{"compound": "Cs2TlAl3F12", "space_group": "R-3m", "method": "r2SCAN shifted to the HSE06 gap+SOC", "absorption threshold for vertical transitions at α = 1 μm⁻¹ [eV]": 6.42, "calculated excess of the optical onset over the energy gap [eV]": 0.08, "absorption threshold for vertical transitions at α = 10 μm⁻¹ [eV]": 6.42, "coefficient of direct absorption for 589 nm light [per μm]": 0.00, "ideal PCE at 0.5 μm absorber thickness (direct transitions only) [%]": 0.0}
{"compound": "Hf5TiIn4", "space_group": "P4/mmm", "method": "r²SCAN", "Hf-5d N(EF) per eV per Hf atom": 0.99, "Ti-3d N(EF) per eV per Ti atom": 0.97, "In-5s N(EF) per eV per In atom": 0.031, "In-5p N(EF) per eV per In atom": 0.22}